{"formula": "amorphous phase of InGaZnO4 (270 K/ps quench)", "case": "O atom (neighbours Ga at 1.78 Å (which has 3 O), Ga at 1.90 Å (4 O), In at 2.26 Å (5 O); 2.83 Å from the defect) at an O vacancy (charge +2; the missing O was bonded to 1 In, 1 Ga and 2 Zn; nearest metals In at 2.2 Å, Ga at 2.4 Å, Zn at 2.4 Å, Zn at 2.5 Å and In at 3.6 Å)", "xc": "HSE06 on r2SCAN geometries", "remark": "such values missed their lab check; a learned potential made the glass", "quadrupole coupling C_Q of ¹⁷O [MHz]": 6.88, "field-gradient asymmetry η": 0.65}